DFT results

At the r2SCAN level, Co3InGaO6 (space group Cm) shows a total magnetic moment per atom of 0.00 μB/atom.
According to LDA, cobalt (Co) (space group I-43m) has a total magnetic moment per atom of 1.56 μB/atom. In the lab, Co (close-packed) shows a saturation moment per atom of 1.7 μB.
At the r2SCAN level, VTaO4 (space group I41md) shows a total magnetic moment per atom of 0.33 μB/atom.
According to PBE, a sheet of vanadium ditelluride (VTe2) (+2.25% uniaxial strain in its plane, at right angles to a shortest lattice vector) has a total magnetic moment per atom of 0.33 μB/atom.